Calculated properties

When the reaction [C8H17O3P]H* + HfCl4 → [C8H17O3P]HfCl3* + HCl at a full inhibitor layer of octylphosphonic acid (bound by OctPO3H2 + NH2* → PC8H18O3* + NH3; 4.3 per nm²), less one molecule per cell, on NH2/NH-terminated amorphous Si3N4 (4.3 NH2/nm², 4.3 NH/nm²) (surface cell area 1.16 nm², p = 10 Pa) is calculated with transition-state theory on r2SCAN+rVV10 (remark: not checked against measurements; from a constrained structure, not a true saddle; its edge-sharing tetrahedra may be unusually reactive; one patch of a glass that a learned potential made; the reference layer relaxed to a lower form; the slab has a lower form; the top may be a constrained point on the way into the layer; with estimated vibrations), the activation energy of the reaction from the adsorbed state, from the local Arrhenius slope at 250 °C is 0.23 eV, the log10(ν / s⁻¹) of the reaction out of the adsorbed state at 250 °C is 12.1, the lg(k/s⁻¹) for the reaction starting from the adsorbed state, 250 °C is 9.8 and the log10 γ (γ = reaction probability per collision) at 250 °C is -4.2.

We ran transition-state theory on rev-vdW-DF2//r2SCAN+rVV10 on the reaction MoCl5 → MoCl4* + Cl* at a full inhibitor layer of trimethoxy(propyl)silane (bound by Si(nPr)(OMe)3 → SiC6H15O3* + ½ H2; 1.4 per nm²), less one molecule per cell, on bare (0001) face of cobalt (surface cell area 1.47 nm², p = 10 Pa) (remark: not checked against measurements; an unconfirmed saddle; its electronic state is in doubt; with estimated vibrations) and found that its lg(k/s⁻¹) for the reaction starting from the adsorbed state, 400 °C is 11.1.

When the reaction [C2H2N3]* + Ru(tmm)(CO)3 → [C2H2N3]Ru(tmm)(CO)2* + CO (Ru(tmm)(CO)3 = tricarbonyl(trimethylenemethane)ruthenium) at a full inhibitor layer of 1,2,4-triazole (bound by triazole → C2H2N3* + ½ H2; 5.4 per nm²) on bare (111) face of copper (surface cell area 1.48 nm², p = 10 Pa) is calculated with transition-state theory on rev-vdW-DF2//r2SCAN+rVV10 (remark: not checked against measurements; an unconfirmed saddle; with estimated vibrations), the log10 of the site-normalized net reaction rate in s⁻¹ at 150 °C, with competing channels neglected is -11.9, the log10 of the site-normalized net reaction rate in s⁻¹ at 250 °C, with competing channels neglected is -9.8 and the log10 of the site-normalized net reaction rate in s⁻¹ at 350 °C, with competing channels neglected is -8.4.

When the reaction WOCl4 → WOCl3* + Cl* at a full inhibitor layer of aniline (bound by aniline → C6H6N* + ½ H2; 2.7 per nm²) on bare (110) face of tungsten (surface cell area 1.48 nm², p = 10 Pa) is calculated with transition-state theory on optB88-vdW//r2SCAN+rVV10 (remark: not checked against measurements; each molecule is taken to wait as the bound ion; from a constrained structure, not a true saddle; the adsorbed precursor is ionized, so this holds only at about one per cell; the product can fall back, so it assumes a further step that takes 1 s; with estimated vibrations), the log10 of the site-normalized net reaction rate in s⁻¹ at 250 °C, with competing channels neglected is -1.3, the log10 of the site-normalized net reaction rate in s⁻¹ at 400 °C, with competing channels neglected is -1.4 and the log10 of the site-normalized net reaction rate in s⁻¹ at 550 °C, with competing channels neglected is -3.3.

We ran transition-state theory on HSE06-D3(BJ)//r2SCAN+rVV10 on the reaction O-H* + Ir(acac)3 → O-Ir(acac)2* + Hacac (Ir(acac)3 = tris(acetylacetonato)iridium) at a full inhibitor layer of (dimethylamino)trimethylsilane (bound by SiMe3(NMe2) + H* → SiC3H9* + C2H7N; 2.8 per nm²), less one molecule per cell, on amorphous SiO2 with 4.1 OH/nm² (surface cell area 1.45 nm², p = 10 Pa) (remark: not checked against measurements; from a constrained structure, not a true saddle; one patch of a glass that a learned potential made; the slab has a lower form; the top may be a constrained point on the way into the layer; with estimated vibrations) and found that its log10 of the site-normalized net reaction rate in s⁻¹ at 150 °C, with competing channels neglected is -14.6, its log10 of the site-normalized net reaction rate in s⁻¹ at 250 °C, with competing channels neglected is -12.6 and its log10 of the site-normalized net reaction rate in s⁻¹ at 350 °C, with competing channels neglected is -11.3.

When bis(ethylcyclopentadienyl)ruthenium adsorbed on a full inhibitor layer of 3-hexyne (bound by hexyne + H* → C6H11*; 3.1 per nm²), less one molecule per cell, on TiN(111) + 1 ML O (next-layer N sites) + 1/3 ML H (on O) (1.62 nm² supercell) is calculated with r2SCAN+rVV10 (remark: not checked against measurements), the non-dissociative adsorption energy (negative if bound) is -0.61 eV.

We ran optB88-vdW//r2SCAN+rVV10 on the reaction C4H12NSi* + H2O → C4H13NOSi + H* at a full inhibitor layer of bis(dimethylamino)dimethylsilane (bound by SiMe2(NMe2)2 + H* → SiC4H12N* + C2H7N; 2.0 per nm²) on native oxide of molybdenum, modeled as amorphous MoO3 with 4.1 OH per nm² (1.46 nm² supercell) (remark: r2SCAN+rVV10 missed its lab check on layers' densities and losses; from a constrained structure, not a true saddle; one patch of a glass that a learned potential made) and found that its transition-state energy relative to the adsorbed state is 0.68 eV and its transition-state level, with the zero of energy at the separated reactants is -0.16 eV.

When the reaction O-H* + Hf(OiPr)4 → O-Hf(OiPr)3* + iPrOH (Hf(OiPr)4 = tetraisopropoxohafnium) at a full inhibitor layer of bis(dimethylamino)dimethylsilane (bound by SiMe2(NMe2)2 + H* → SiC4H12N* + C2H7N; 1.7 per nm²), less one molecule per cell, on amorphous HfO2 with 6.7 OH per nm² (1.19 nm² cell) is calculated with optB88-vdW//r2SCAN+rVV10 (remark: not checked against measurements; crowded by its periodic images; one patch of a glass that a learned potential made), the transition-state energy relative to the adsorbed state is 0.33 eV.

When the reaction Ru(C5H5)(CO)2* + H2 → RuH(C5H5)(CO)2* + H* (with that H on an atom that held the fragment, and then RuC7H6O2 leaves to the gas) on amorphous Ta2O5 at an OH density of 4.7 nm⁻², with the O-Ru(C5H5)(CO)2* product of RuCpEt(CO)2 + O-H* → O-Ru(C5H5)(CO)2* + C2H6 (surface cell area 1.27 nm², p = 10 Pa) is calculated with transition-state theory on rev-vdW-DF2//r2SCAN+rVV10 (remark: not checked against measurements; an upper limit; one patch of a glass that a learned potential made; the slab has a lower form), the log10 of the site-normalized net reaction rate in s⁻¹ at 150 °C, with competing channels neglected is -11.5, the log10 of the site-normalized net reaction rate in s⁻¹ at 250 °C, with competing channels neglected is -8.6, the log10 of the site-normalized net reaction rate in s⁻¹ at 350 °C, with competing channels neglected is -6.7 and the log10 of the site-normalized net reaction rate in s⁻¹ at 450 °C, with competing channels neglected is -5.2.

We ran transition-state theory on r2SCAN+rVV10 on the reaction O-H* + Hf(NMe2)4 → O-Hf(NMe2)3* + HNMe2 (Hf(NMe2)4 = tetrakis(dimethylamido)hafnium) on Si0.5Ge0.5(100) with Si–Ge dimers each carrying OH on the Si and H on the Ge, the OH alternating sides along the row (surface cell area 1.22 nm², p = 10 Pa) (remark: this method missed its lab check on sticking probabilities; an upper limit; no saddle was found; one random arrangement of the alloy) and found that its log10 of the site-normalized net reaction rate in s⁻¹ at 150 °C, with competing channels neglected is 4.1, its log10 of the site-normalized net reaction rate in s⁻¹ at 250 °C, with competing channels neglected is 4.1, its log10 of the site-normalized net reaction rate in s⁻¹ at 350 °C, with competing channels neglected is 4.0 and its log10 of the site-normalized net reaction rate in s⁻¹ at 450 °C, with competing channels neglected is 4.0.

When the reaction [C4H9S]* + TiBr4 → Br* + [C4H9S]TiBr3 at a full inhibitor layer of butanethiol (bound by BuSH → C4H9S* + ½ H2; 5.7 per nm²), less one molecule per cell, on bare (0001) face of ruthenium (surface cell area 1.57 nm², p = 10 Pa) is calculated with transition-state theory on optB88-vdW//r2SCAN+rVV10 (remark: not checked against measurements; from a constrained structure, not a true saddle; the adsorbed precursor is ionized, so this holds only at about one per cell; the products lie above the transition state; the separated products may be too high; the top may be a constrained point on the way into the layer; with estimated vibrations), the log10 of the site-normalized net reaction rate in s⁻¹ at 250 °C, with competing channels neglected is -2.8, the log10 of the site-normalized net reaction rate in s⁻¹ at 400 °C, with competing channels neglected is -0.9 and the log10 of the site-normalized net reaction rate in s⁻¹ at 550 °C, with competing channels neglected is 0.1.

We ran transition-state theory on optB88-vdW//r2SCAN+rVV10 (no better than guessing on published processes) on the initial uptake of methoxo(methyl)bis(methylcyclopentadienyl)hafnium with no inhibitor on bare Cu(111) versus α-cristobalite SiO2(101) with 4.9 Si-H per nm² (precursor at 10 Pa) (remark: r2SCAN+rVV10 missed its lab check on sticking probabilities; first steps on ideal surfaces, not a film's selectivity; the limits are for a further step that takes 1 s or no time; this approach missed its lab check on selectivity; uptake on Cu(111) may be too high) and found that its lower bound of the common logarithm of the ratio of the uptake rate on Cu(111) to that on H-terminated cristobalite SiO₂ at 150 °C is 3.8, its lower bound of the common logarithm of the ratio of the uptake rate on Cu(111) to that on H-terminated cristobalite SiO₂ at 250 °C is 3.2, its lower bound of the common logarithm of the ratio of the uptake rate on Cu(111) to that on H-terminated cristobalite SiO₂ at 350 °C is 2.9, its upper limit of log10 of the uptake rate on Cu(111) over that on H-terminated cristobalite at 150 °C is 18.6, its upper limit of log10 of the uptake rate on Cu(111) over that on H-terminated cristobalite at 250 °C is 15.2 and its upper limit of log10 of the uptake rate on Cu(111) over that on H-terminated cristobalite at 350 °C is 12.9.

We ran transition-state theory on optB88-vdW//r2SCAN+rVV10 on the reaction [C4H9O3P]H* + HfCl4 → [C4H9O3P]HfCl3* + HCl at a full inhibitor layer of butylphosphonic acid (bound by BuPO3H2 + OH* → PC4H10O3* + H2O; 1.4 per nm²), less one molecule per cell, on model native oxide of W: a-WO3, 4.1 OH nm⁻² (surface cell area 1.46 nm², p = 10 Pa) (remark: not checked against measurements; one patch of a glass that a learned potential made; with estimated vibrations) and found that its activation energy of the reaction from the adsorbed state, from the local Arrhenius slope at 250 °C is 0.28 eV, its lg(k/s⁻¹) for the reaction starting from the adsorbed state, 250 °C is 10.5, its log10 of the back-reaction rate constant in s⁻¹ at 250 °C is 11.7, its E_a for desorption of the gaseous product (Arrhenius, 250 °C) is 0.33 eV, its base-10 logarithm of the product desorption rate constant in s⁻¹ at 250 °C is 12.7 and its log10 γ (γ = reaction probability per collision) at 250 °C is 0.0.

When the reaction HfCl4 → HfCl3* + Cl* on bare tetragonal W2N(001), β-Mo2N-type (1.46 nm² supercell) is calculated with RPBE//r2SCAN+rVV10 (remark: r2SCAN+rVV10 missed its lab check on barriers; its electronic state is in doubt; the slab has a lower form), the transition-state energy relative to the adsorbed state is 0.79 eV and the transition-state level, with the zero of energy at the separated reactants is -1.26 eV.

When the reaction MoO2Cl2 → MoO2Cl* + Cl* at a full inhibitor layer of (dimethylamino)trimethylsilane (bound by SiMe3(NMe2) → SiC5H14N* + H*; 2.7 per nm²), less one molecule per cell, on clean CoSi2(111) terminated by a Si-Co-Si trilayer (1.10 nm² supercell) is calculated with optB88-vdW//r2SCAN+rVV10 (remark: not checked against measurements), the adsorbed-product state energy with respect to the isolated reactants is -2.77 eV.

We ran transition-state theory on rev-vdW-DF2//r2SCAN+rVV10 (no better than guessing on published processes) on the initial uptake of dicarbonyl(cyclopentadienyl)cobalt with no inhibitor on clean copper (111) versus OH-terminated amorphous HfO2 (6.7 OH/nm²) (gas-phase precursor at a pressure of 10 Pa) (remark: this method missed its lab check on sticking probabilities; first steps on ideal surfaces, not a film's selectivity; one patch of a glass that a learned potential made; the limits are for a further step that takes 1 s or no time; this approach missed its lab check on selectivity; uptake on Cu(111) may be too high; uptake on HfO2 is rough) and found that its lower bound on the uptake rate on Cu(111) relative to that on HfO2 at 150 °C, as log10 is 11.2, its lower bound on the uptake rate on Cu(111) relative to that on HfO2 at 250 °C, as log10 is 6.7, its lower bound on the uptake rate on Cu(111) relative to that on HfO2 at 350 °C, as log10 is 5.7, its upper bound for the uptake rate on Cu(111) relative to that on HfO2, as log10, at 150 °C is 16.4, its upper bound for the uptake rate on Cu(111) relative to that on HfO2, as log10, at 250 °C is 14.1 and its upper bound for the uptake rate on Cu(111) relative to that on HfO2, as log10, at 350 °C is 12.3.

When the reaction O-H* + MoF6 → O-MoF5* + HF at a full inhibitor layer of ethanol (bound by EtOH + OH* → C2H5O* + H2O; 5.4 per nm²), less one molecule per cell, on amorphous Al2O3 with 7.2 OH/nm² (1.11 nm² supercell) is calculated with HSE06-D3(BJ)//r2SCAN+rVV10 (remark: not checked against measurements; one patch of a glass that a learned potential made; the slab has a lower form), the transition-state energy difference between the inhibited and uninhibited surfaces (inhibited − uninhibited, each at its best site) is 1.38 eV.

We ran transition-state theory on ωB97M-V//r2SCAN+rVV10 on the reaction Ru(tmm)(CO)3 → RuC7H6O3* (in which the surface's O-H bond parts; Ru(tmm)(CO)3 = tricarbonyl(trimethylenemethane)ruthenium) at a full inhibitor layer of butanethiol (bound by BuSH + OH* → C4H9S* + H2O; 5.8 per nm²) on hydroxylated hexagonal La2O3(0001) slab with a surface OH concentration of 10.0 nm⁻² (surface cell area 1.20 nm², p = 10 Pa) (remark: not checked against measurements; from a constrained structure, not a true saddle; the final products' energy is unknown; the slab has a lower form; the surface has many forms, and lower ones may exist; with estimated vibrations) and found that its log10 of the site-normalized net reaction rate in s⁻¹ at 150 °C, with competing channels neglected is -65.3, its log10 of the site-normalized net reaction rate in s⁻¹ at 250 °C, with competing channels neglected is -53.1 and its log10 of the site-normalized net reaction rate in s⁻¹ at 350 °C, with competing channels neglected is -44.8.

When the reaction Mo(CO)3(cht·H)* + H2 → Mo(CO)2(cht·H)(H2)* + CO on a-TiO2 (4.1 OH nm⁻²) bearing O-Mo(CO)3(cht·H)* from O-H* + Mo(cht)(CO)3 → O-Mo(CO)3(cht·H)* (surface cell area 1.46 nm², p = 10 Pa) is calculated with transition-state theory on HSE06-D3(BJ)//r2SCAN+rVV10 (remark: not checked against measurements; a lower path may exist; one patch of a glass that a learned potential made; the ligand could probably leave far faster unaided), the log10 of the site-normalized net reaction rate in s⁻¹ at 150 °C, with competing channels neglected is -5.2, the log10 of the site-normalized net reaction rate in s⁻¹ at 250 °C, with competing channels neglected is -3.3, the log10 of the site-normalized net reaction rate in s⁻¹ at 350 °C, with competing channels neglected is -2.1 and the log10 of the site-normalized net reaction rate in s⁻¹ at 450 °C, with competing channels neglected is -1.2.

We ran optB88-vdW//r2SCAN+rVV10 on the reaction [C4H9S]* + MoO2Cl2 → Cl* + [C4H9S]MoO2Cl at a full inhibitor layer of butanethiol (bound by BuSH → C4H9S* + ½ H2; 7.0 per nm²), less one molecule per cell, on bare (111) face of rhodium (0.99 nm² supercell) (remark: not checked against measurements; its electronic state is in doubt; r2SCAN+rVV10's magnetism here may be an artefact; the reference layer relaxed to a lower form) and found that its adsorbed-product state energy with respect to the isolated reactants is 0.96 eV.

We ran transition-state theory on HSE06-D3(BJ)//r2SCAN+rVV10 on the reaction O-H* + Ru(cymene)(chd) → O-Ru(chd)(cymene·H)* (Ru(cymene)(chd) = (1,3-cyclohexadiene)(p-cymene)ruthenium) on monoclinic ZrO2(-111), hydroxylated (4.5 bridging OH per nm²) (surface cell area 1.33 nm², p = 10 Pa) (remark: r2SCAN+rVV10 missed its lab check on sticking probabilities; a lower path may exist; with estimated vibrations) and found that its lg(k/s⁻¹) for the reaction starting from the adsorbed state, 250 °C is -4.4.

When the reaction Si2H6 → SiH3* + SiH3* on bare Ge(100), with buckled dimers (p(2×2)) (1.28 nm² cell, gas at 10 Pa) is calculated with transition-state theory on optB88-vdW//r2SCAN+rVV10 (remark: r2SCAN+rVV10 missed its lab check on sticking probabilities; a higher saddle may lie on the way; a lower path may exist; an unconfirmed saddle; the product may have a lower form; with estimated vibrations), the log10 of the site-normalized net reaction rate in s⁻¹ at 150 °C, with competing channels neglected is -4.3, the log10 of the site-normalized net reaction rate in s⁻¹ at 250 °C, with competing channels neglected is -3.5, the log10 of the site-normalized net reaction rate in s⁻¹ at 350 °C, with competing channels neglected is -2.9 and the log10 of the site-normalized net reaction rate in s⁻¹ at 450 °C, with competing channels neglected is -2.5.